First-principles data

Cs2P2S6 (Immm) by HSE06 hybrid DFT → calculated band gap 2.82 eV